Task: estimate the HISS + transition-state theory with a kT/h prefactor result for a regular Hf-O bond near the interface of HfO2/nitrided SiO2 on Si(001) (1.1 Å into the amorphous SiO2 from interface 2, the first interface of SiO2 with HfO2, total charge 0, reaction: Hf-O + H2 → Hf-H + H-O) (remark: one path at one site in one model; the bonds that change differ from those named; an end point may not be fully relaxed; not checked against measurements).
Answer: log10 of the zero-point-corrected forward rate per second (at 125 °C) -19.9, log10 of the zero-point-corrected forward rate per second (at 400 °C) -6.3, log10 of the zero-point-corrected reverse rate per second (at 125 °C) 2.7 and log10 of the zero-point-corrected reverse rate per second (at 400 °C) 7.1

Q: What does RPBE + transition-state theory with a kT/h prefactor give for regular Zn-O bond near the a-SiO₂/a-InGaZnO₄ interface (0.6 Å into the amorphous SiO2 from interface 1, total charge 0, reaction: Zn-O + HF → Zn-F + H-O) (remark: one path at one site in one model; no saddle lies above both ends; not checked against measurements)?
A: The log10 of the zero-point-corrected forward rate per second (at 125 °C) is -6.9 and the log10 of the zero-point-corrected forward rate per second (at 400 °C) is 1.4.

Q: What does HSE06 + transition-state theory with a kT/h prefactor give for a regular Si-Si bond near the interface of SiO2 on Si(001) (0.2 Å into the amorphous SiO2 from interface 2, total charge +1, reaction: Si-H-Si → Si-Si + H on a nearby anion) (remark: one path at one site in one model; not checked against measurements)?
A: The log10 of the zero-point-corrected forward rate per second (at 125 °C) is -6.2 and the log10 of the zero-point-corrected forward rate per second (at 400 °C) is 1.8.

Task: estimate the HISS + transition-state theory with a kT/h prefactor result for an unsaturated Si bond (backing atoms Ge, Ge, Si) in the vicinity of the boundary between HfO₂/SiO₂ and Si₀.₇₅Ge₀.₂₅(001) constrained to the Si in-plane lattice parameter (0.6 Å into the Si0.75Ge0.25 from interface 4, the lower (001) face of Si0.75Ge0.25 against SiO2, total charge 0, reaction: Si-H + NH3 → Si-NH2 + H2) (remark: one path at one site in one model; the bonds that change differ from those named; an end point may not be fully relaxed; more than one step, with one saddle converged; not checked against measurements).
Answer: log10 of the zero-point-corrected forward rate per second (at 125 °C) -3.5 and log10 of the zero-point-corrected forward rate per second (at 400 °C) 3.4

Task: estimate the HISS + transition-state theory with a kT/h prefactor result for a regular Si-N bond near the interface of nitrided SiO2 on 4H-SiC(11-20) (0.8 Å into the 4H-SiC from interface 1, total charge 0, reaction: among the atoms of Si-N + H2O, a step that breaks Si-O and O-H and forms Si-O, Si-O and N-H) (remark: one path at one site in one model; a more direct path may be much lower; not checked against measurements).
Answer: log10 of the zero-point-corrected forward rate per second (at 125 °C) -9.3, log10 of the zero-point-corrected forward rate per second (at 400 °C) 0.0, log10 of the zero-point-corrected reverse rate per second (at 125 °C) -2.3 and log10 of the zero-point-corrected reverse rate per second (at 400 °C) 4.1

Q: What does RPBE + transition-state theory with a kT/h prefactor give for a Si dangling bond (backed by three O) near the interface of SiO2 on Si0.75Ge0.25(001) strained to Si (3.6 Å into the amorphous SiO2 from interface 2, total charge 0, reaction: Si-H + HCl → Si-Cl + H2) (remark: one path at one site in one model; not checked against measurements)?
A: The log10 of the zero-point-corrected forward rate per second (at 125 °C) is -4.6, the log10 of the zero-point-corrected forward rate per second (at 400 °C) is 2.8, the log10 of the zero-point-corrected reverse rate per second (at 125 °C) is -10.5 and the log10 of the zero-point-corrected reverse rate per second (at 400 °C) is -0.7.